Task: estimate the DFT (PBEsol) result for Zr3Si3N8 in R3, rhombohedral.
Answer: CBM effective mass 1.07 m0

Q: What does DFT (PBEsol) give for orthorhombic platinum silicide(010) in Pnma, orthorhombic (7.2 Å thick film)?
A: The specific surface energy is 1.72 J m-2.

Task: estimate the AM05 result for a neutral missing Si atom (site 5 of 5) in GeSi5N8 in Pm, monoclinic (28-site supercell, all Δμ = 0 relative to the elemental phases) (remark: doubtful: it includes the strain energy of another functional's geometry).
Answer: ΔEf 11.72 eV

Q: What does vdW-DF2 give for a sheet of MoReS4 in Pmma, orthorhombic (2 ML)?
A: The DOS near EF (about ±0.2 eV) is 0.511 states/eV per atom.